WC gives ordered Ga0.2Al0.8As (Cm, no. 8) a calculated widest gap in the density of states around E_F of 1.427 eV and a calculated E_gap (HOMO-LUMO) of 1.427 eV.